Simulation summary

* hydroxylated α-cristobalite SiO$_2$(101) with 4.9 single silanols per nm², reaction O-GaMe2* + H2O → O-GaMe(OH)* + CH4 (co-reactant's ligand exchange; following O-H* + GaMe3 → O-GaMe2* + CH4; the grafted Ga is bonded to one O and one OH of the surface), cell cross-section 1.63 nm² parallel to the surface: transition-state theory on RPBE//r2SCAN+rVV10 (remark: r2SCAN+rVV10 missed its lab check on barriers) decadic logarithm of the rate per available site in 1/s, from the gas phase over the barrier, at 1 Torr and 100 °C -6.7, decadic logarithm of the rate per available site in 1/s, from the gas phase over the barrier, at 1 Torr and 200 °C -5.0, decadic logarithm of the rate per available site in 1/s, from the gas phase over the barrier, at 1 Torr and 300 °C -3.9, decadic logarithm of the rate per available site in 1/s, from the gas phase over the barrier, at 1 Torr and 400 °C -3.2, lg(k/s⁻¹), adsorbed state → TS, at 100 °C -3.9, lg(k/s⁻¹), adsorbed state → TS, at 200 °C -0.7
* otherwise Br-covered Si(001)-2×1, reaction SiHCl3(g) → SiHCl2* + Cl* (dissociative adsorption) at the two atoms of one dimer (bare Si and bare Si), 2.36 nm² cell: transition-state theory on HSE06-D3(BJ)//r2SCAN+rVV10 (remark: r2SCAN+rVV10 missed its lab check on barriers) decadic logarithm of the rate per available site in 1/s, from the gas phase over the barrier, at 1 Torr and 400 °C 4.0, decadic logarithm of the rate per available site in 1/s, from the gas phase over the barrier, at 1 Torr and 600 °C 3.4, decadic logarithm of the rate per available site in 1/s, from the gas phase over the barrier, at 1 Torr and 800 °C 3.0, decadic logarithm of the rate per available site in 1/s, from the gas phase over the barrier, at 1 Torr and 1000 °C 2.8, lg(k/s⁻¹), adsorbed state → TS, at 400 °C 10.0, lg(k/s⁻¹), adsorbed state → TS, at 600 °C 10.5